## a-SiO2 (4.1 OH/nm²), reaction MoCl5 → MoCl4* + Cl*, 1.45 nm² surface unit cell, gas-phase pressure of 10 Pa
transition-state theory on optB88-vdW//r2SCAN+rVV10 results
remark: r2SCAN+rVV10 missed its lab check on sticking probabilities; one patch of a glass that a learned potential made; the slab has a lower form; with estimated vibrations
log10 of the site-normalised net rate (s⁻¹) at 150 °C, parallel reactions not considered: -22.9
log10 of the site-normalised net rate (s⁻¹) at 250 °C, parallel reactions not considered: -18.6
log10 of the site-normalised net rate (s⁻¹) at 350 °C, parallel reactions not considered: -15.7
log10 of the site-normalised net rate (s⁻¹) at 450 °C, parallel reactions not considered: -13.6

## amorphous Si3N4 film surface with NH2 and NH site densities of 4.3 and 4.3 nm⁻², respectively, reaction N-H* + Mo(PhEt)2 → N-Mo(PhEt)(PhEt·H)* (Mo(PhEt)2 = bis(ethylbenzene)molybdenum), 1.16 nm² surface unit cell, gas-phase pressure of 10 Pa
transition-state theory on optB88-vdW//r2SCAN+rVV10 results
remark: r2SCAN+rVV10 missed its lab check on sticking probabilities; a lower path may exist; a structure isn't fully relaxed; crowded by its periodic images; its edge-sharing tetrahedra may be unusually reactive; one patch of a glass that a learned potential made; the product can fall back, so it assumes a further step that takes 1 s; the slab has a lower form; with estimated vibrations
log10 of the site-normalised net rate (s⁻¹) at 150 °C, parallel reactions not considered: -16.4
log10 of the site-normalised net rate (s⁻¹) at 250 °C, parallel reactions not considered: -16.2
log10 of the site-normalised net rate (s⁻¹) at 350 °C, parallel reactions not considered: -16.2
log10 of the site-normalised net rate (s⁻¹) at 450 °C, parallel reactions not considered: -16.1

## bare Ru(0001), reaction HfCp(OMe)3 → C8H13HfO3* + H* (by C-H scission; HfCp(OMe)3 = (cyclopentadienyl)trimethoxohafnium) at a full inhibitor layer of butanethiol (bound by BuSH → C4H9S* + ½ H2; 5.7 per nm²), less one molecule per cell,, 1.57 nm² cell, gas at 10 Pa
transition-state theory on rev-vdW-DF2//r2SCAN+rVV10 results
remark: not checked against measurements; an unconfirmed saddle; assumes that the H is carried off; with estimated vibrations
log10 of the site-normalised net rate (s⁻¹) at 150 °C, parallel reactions not considered: -17.0
log10 of the site-normalised net rate (s⁻¹) at 250 °C, parallel reactions not considered: -14.9
log10 of the site-normalised net rate (s⁻¹) at 350 °C, parallel reactions not considered: -13.5

## amorphous Al2O3 with 7.2 OH per nm², reaction O-H* + Mo(PhEt)2 → O-Mo(PhEt)(PhEt·H)* (Mo(PhEt)2 = bis(ethylbenzene)molybdenum) at a full inhibitor layer of (dimethylamino)trimethylsilane (bound by SiMe3(NMe2) + H* → SiC3H9* + C2H7N; 2.7 per nm²), less one molecule per cell,, 1.11 nm² cell, gas at 10 Pa
transition-state theory on optB88-vdW//r2SCAN+rVV10 results
remark: not checked against measurements; crowded by its periodic images; one patch of a glass that a learned potential made; the product can fall back, so it assumes a further step that takes 1 s; the slab has a lower form; with estimated vibrations
log10 of the site-normalised net rate (s⁻¹) at 150 °C, parallel reactions not considered: -15.1
log10 of the site-normalised net rate (s⁻¹) at 250 °C, parallel reactions not considered: -15.2
log10 of the site-normalised net rate (s⁻¹) at 350 °C, parallel reactions not considered: -15.4